Simulation summary

crystal; symmetry; case; method; remark; result
MoCr7; I4/mmm; -2% (001) biaxial strain; r2SCAN; -; lowest q = 0 optical phonon frequency ν_opt (minus sign if imaginary) 189.0 cm⁻¹
SbRh3; Pm-3m; -2.4% (001) biaxial strain; LDA; -; lowest q = 0 optical phonon frequency ν_opt (minus sign if imaginary) 117.9 cm⁻¹
Ag2ZnGa; Cmmm; -; HSE06; doubtful: it relaxed to a cell whose proportions differ from the given one's by over 8%; lowest q = 0 optical phonon frequency ν_opt (minus sign if imaginary) 37.08 cm⁻¹
W2GeP; P4mm; -; PBEsol; -; lowest q = 0 optical phonon frequency ν_opt (minus sign if imaginary) 142.1 cm⁻¹
Zr2Cr3Ir; R-3m; on the lattice of Zr2V3Ir; PBEsol; -; lowest q = 0 optical phonon frequency ν_opt (minus sign if imaginary) 98.17 cm⁻¹
Cd6HfO8; Fm-3m; -; PBEsol; -; lowest q = 0 optical phonon frequency ν_opt (minus sign if imaginary) 52.19 cm⁻¹
MgZr3; I4/mmm; -; r2SCAN; -; "lowest q = 0 optical phonon frequency ν_opt (minus sign if imaginary) 104.8 cm⁻¹; phonon-induced electrical resistivity parallel to the basal plane at 300 K 67.72 micro-ohm cm; ρ_c (phonon-limited, 300 K) 66.61 micro-ohm cm; electron-phonon coupling constant λ 0.296; electronic mean free path at T = 300 K 4.479 nm"
Cs2PbSe2O8; R-3m; -; PBEsol; -; "lowest q = 0 optical phonon frequency ν_opt (minus sign if imaginary) -35.45 cm⁻¹; orientationally averaged electronic relative permittivity ε_r,∞ 3.384; orientationally averaged refractive index in the long-wavelength limit 1.839; birefringence (n_e − n_o) -0.084"
KBrCl2; R-3m; at the lattice parameters of RbBrCl2; vdW-DF2; -; lowest q = 0 optical phonon frequency ν_opt (minus sign if imaginary) 42.99 cm⁻¹
ZnGaSn; Fmmm; -; PET-OMat-S (machine-learned potential); doubtful: it relaxed to a cell whose proportions differ from the given one's by over 8%; lowest q = 0 optical phonon frequency ν_opt (minus sign if imaginary) 23.94 cm⁻¹
In3PAs2; P6_3mc; -; PBEsol; -; "lowest q = 0 optical phonon frequency ν_opt (minus sign if imaginary) 28.11 cm⁻¹; directionally averaged lattice thermal conductivity κ_L at 300 K 21.77 W m-1 K-1; in-plane (⊥ c) lattice thermal conductivity at 300 K 22.80 W m-1 K-1; lattice thermal conductivity parallel to c (300 K) 19.71 W m-1 K-1; isotopically pure lattice thermal conductivity κ_pure at 300 K, averaged over x, y and z 21.82 W m-1 K-1"
La2NiP2; I4/mmm; +1.5% (100) biaxial strain; PBEsol; -; lowest q = 0 optical phonon frequency ν_opt (minus sign if imaginary) 57.52 cm⁻¹
ordered Sn0.9Si0.1; R3m; +3% (0001) biaxial strain; GFN1-xTB (tight binding); -; lowest q = 0 optical phonon frequency ν_opt (minus sign if imaginary) 21.13 cm⁻¹
Lu3CuO6; P-1; ε_[100] = +2%, uniaxial; r2SCAN; -; lowest q = 0 optical phonon frequency ν_opt (minus sign if imaginary) 74.85 cm⁻¹
ordered In0.25Ga0.5Al0.25As; Pmm2; (001) biaxial strain, ε_∥ = +1.6%, ε_⊥ = 0; PET-OMAD-S (machine-learned potential); -; lowest q = 0 optical phonon frequency ν_opt (minus sign if imaginary) 51.61 cm⁻¹
Ta3As; Pm-3n; -; MACE-MPA-0 (machine-learned potential); -; lowest q = 0 optical phonon frequency ν_opt (minus sign if imaginary) 84.44 cm⁻¹
Ti2NbGa; Fm-3m; -; PBEsol; -; "lowest q = 0 optical phonon frequency ν_opt (minus sign if imaginary) 170.3 cm⁻¹; electron-phonon coupling constant λ 0.463; electronic mean free path at T = 300 K 3.783 nm"
Cu2GeSTeSe; P2_1; at the lattice parameters of Cu2SnSTeSe; PET-MAD-S 1.6 (machine-learned potential); -; lowest q = 0 optical phonon frequency ν_opt (minus sign if imaginary) 51.97 cm⁻¹
ordered W0.75Mo0.25S0.75Se1.25; P3m1; external pressure of 4.5 GPa; HSE06+D3(BJ); -; lowest q = 0 optical phonon frequency ν_opt (minus sign if imaginary) 29.86 cm⁻¹
Pt3Al; Pm-3m; +1.6% biaxial strain in the (110) plane; r2SCAN; -; lowest q = 0 optical phonon frequency ν_opt (minus sign if imaginary) 83.78 cm⁻¹
Al3BP3As; Pmm2; +0.75% (001) biaxial strain; r2SCAN; -; lowest q = 0 optical phonon frequency ν_opt (minus sign if imaginary) 103.3 cm⁻¹
PbMoF6; R-3; -; SevenNet-0 (machine-learned potential); -; lowest q = 0 optical phonon frequency ν_opt (minus sign if imaginary) 73.05 cm⁻¹
LaYO2; R-3m; at 3 GPa; r2SCAN; -; lowest q = 0 optical phonon frequency ν_opt (minus sign if imaginary) 96.01 cm⁻¹
Au3BiTe4; C2/m; -; r2SCAN; -; lowest q = 0 optical phonon frequency ν_opt (minus sign if imaginary) -49.11 cm⁻¹